DFT results

* aqueous GeH3-SiH3 + NH2O⁻ reaction (Ge–Si cleavage, SiGe cluster model), extra explicit H2O: 3, etchant: 1 mol/L, pathway: direct, no adduct: r2SCAN-D4/SMD//B3LYP-D4 (remark: this method missed its lab check) Gibbs free energy of the reactant complex relative to the separated reactants at 25 °C 28.1 kJ mol⁻¹, Gibbs free energy of the intermediate (bond cleaved, new group on the central atom) relative to the separated reactants at 25 °C 105.9 kJ mol⁻¹, Gibbs energy ΔG of transition state 2 (transfer of hydrogen) relative to the infinitely separated reactants at 25 °C 116.9 kJ mol⁻¹, relative Gibbs energy of the post-reaction complex (25 °C, separated reactants as zero) 26.4 kJ mol⁻¹
* the aqueous cleavage of the Si-Si bond of SiHF-Si on an edge of a ten-atom cage cut from silicon and capped with H, as on a (100) face (a cluster model of silicon) by F⁻ with NH4⁺, 3 further explicit waters, etchant at 1 mol/L, its parts already together, associative path: ωB97M-V/C-PCM//B3LYP-D4 (remark: this method missed its lab check) Gibbs free energy of the reactant complex relative to the separated reactants at 25 °C 14.3 kJ mol⁻¹, Gibbs energy change from the separated reactants to the first intermediate (adduct) at 25 °C 7.0 kJ mol⁻¹, ΔG of the second intermediate vs. separated reactants (bond broken, new group bound to the center, 25 °C) 51.8 kJ mol⁻¹, free energy of the third intermediate, with the bond cleaved and a new group attached to the centre, with respect to the isolated reactants at 25 °C 49.4 kJ mol⁻¹, ΔG(TS4) vs. separated reactants (H transfer, 25 °C) 54.8 kJ mol⁻¹, relative Gibbs energy of the post-reaction complex (25 °C, separated reactants as zero) -80.7 kJ mol⁻¹
* HF2⁻-induced Si–Si cleavage of Si(SiH3)F2-SiH3 in water (cluster model for Si), 1 extra explicit H2O, 1 M etchant, associative mechanism: PBE0-D3(BJ)/SMD//B3LYP-D4 (remark: this method missed its lab check; with so few waters the separated reactants lie too high, so the etchant seems too reactive) Gibbs free energy of the reactant complex relative to the separated reactants at 25 °C 32.2 kJ mol⁻¹, Gibbs energy change from the separated reactants to the first intermediate (adduct) at 25 °C 4.0 kJ mol⁻¹, ΔG_TS2 (Si-Si breaking, T = 25 °C, relative to the free reactants) 64.2 kJ mol⁻¹, ΔG of the second intermediate vs. separated reactants (bond broken, new group bound to the center, 25 °C) 60.0 kJ mol⁻¹, relative Gibbs energy of the post-reaction complex (25 °C, separated reactants as zero) -117.3 kJ mol⁻¹
* Si-N bond breaking in silicon nitride (modeled by the cluster Si(NHSiH3)(NH2)2-NHSiH3) by an aqueous etchant of HF plus H3PO4, 1 M pre-complexed etchant, +3 explicit H2O, associative route: LC-ωPBE-D3(BJ)/SMD//B3LYP-D4 (remark: this method missed its lab check) Gibbs free energy of the reactant complex relative to the separated reactants at 25 °C -12.9 kJ mol⁻¹, G_rel of the 1st TS (forming Si–F bond, 25 °C, zero at separated reactants) 1.6 kJ mol⁻¹, Gibbs energy change from the separated reactants to the first intermediate (adduct) at 25 °C -79.0 kJ mol⁻¹, ΔG of TS2 vs. separated reactants (Si–O formation, 25 °C) -45.0 kJ mol⁻¹, G(INT2, adduct) − G(separated reactants) at 25 °C -62.8 kJ mol⁻¹, ΔG(separated reactants → TS3) at 25 °C with 2 H transfers in TS3 -56.0 kJ mol⁻¹
* Si-Si bond oxidation by H2O2 in water (silicon cluster model Si(SiH3)F2-SiH3), 1 further explicit water, etchant at 1 mol/L, multistep oxidation: LC-ωPBE-D3(BJ)/SMD//B3LYP-D4 (remark: this method missed its lab check) Gibbs free energy of the reactant complex relative to the separated reactants at 25 °C 25.3 kJ mol⁻¹, G_rel of the 1st TS (forming Si–O bond, 25 °C, zero at separated reactants) 79.4 kJ mol⁻¹, Gibbs energy change from the separated reactants to the first intermediate (adduct) at 25 °C 67.1 kJ mol⁻¹, Gibbs energy ΔG of transition state 2 (transfer of hydrogen) relative to the infinitely separated reactants at 25 °C 103.3 kJ mol⁻¹, G(INT2, adduct) − G(separated reactants) at 25 °C 75.3 kJ mol⁻¹, relative Gibbs energy of the post-reaction complex (25 °C, separated reactants as zero) -517.0 kJ mol⁻¹
* cleavage of the Si–N bond of the silicon nitride cluster model SiF3-N(SiH3)2 by H3PO4 in aqueous solution, 6 added explicit waters, c(etchant) = 1 mol/L, along the associative path: PBE0-D3(BJ)/SMD//B3LYP-D4 (remark: this method missed its lab check) Gibbs free energy of the reactant complex relative to the separated reactants at 25 °C 33.1 kJ mol⁻¹, Gibbs free energy of the first transition state (Si-O bond formation and H transfer) relative to the separated reactants at 25 °C 38.3 kJ mol⁻¹, Gibbs energy change from the separated reactants to the first intermediate (adduct) at 25 °C 6.7 kJ mol⁻¹, Gibbs energy ΔG of transition state 2 (transfer of hydrogen) relative to the infinitely separated reactants at 25 °C 34.7 kJ mol⁻¹, G(INT2, adduct) − G(separated reactants) at 25 °C 16.0 kJ mol⁻¹, TS3 free energy vs. free reactants (Si-N bond rupture, 25 °C) 34.5 kJ mol⁻¹
* Si-Si bond cleavage in Si(OH)3-SiH(SiH3)2 (a cluster model of silicon) by HF in aqueous solution, 3 added explicit waters, c(etchant) = 1 mol/L, along the associative path: ωB97M-V/C-PCM//B3LYP-D4 (remark: this method missed its lab check) Gibbs free energy of the reactant complex relative to the separated reactants at 25 °C 24.5 kJ mol⁻¹, G_rel of the 1st TS (forming Si–F bond, 25 °C, zero at separated reactants) 61.6 kJ mol⁻¹, Gibbs energy change from the separated reactants to the first intermediate (adduct) at 25 °C 39.0 kJ mol⁻¹, ΔG_TS2 (Si-Si breaking, T = 25 °C, relative to the free reactants) 72.1 kJ mol⁻¹, ΔG of the second intermediate vs. separated reactants (bond broken, new group bound to the center, 25 °C) 50.2 kJ mol⁻¹, relative Gibbs energy of the post-reaction complex (25 °C, separated reactants as zero) -102.6 kJ mol⁻¹
* aqueous cleavage of the Si-P bond of SiH2(OH)-PH2 (a cluster model of phosphorus-doped silicon) by water (helped by H3PO4), 3 added explicit waters, c(etchant) = 1 mol/L, along the associative path: PBE0-D3(BJ)/SMD//B3LYP-D4 (remark: this method missed its lab check) Gibbs free energy of the reactant complex relative to the separated reactants at 25 °C 10.7 kJ mol⁻¹, Gibbs free energy of TS1 relative to the separated reactants (2 H transfers) at 25 °C 62.2 kJ mol⁻¹, free energy of INT1 (bond still intact) relative to isolated reactants at 25 °C 54.5 kJ mol⁻¹, ΔG of TS2 vs. separated reactants (Si–O formation, 25 °C) 72.1 kJ mol⁻¹, G(INT2, adduct) − G(separated reactants) at 25 °C 37.8 kJ mol⁻¹, relative Gibbs energy of the post-reaction complex (25 °C, separated reactants as zero) -42.0 kJ mol⁻¹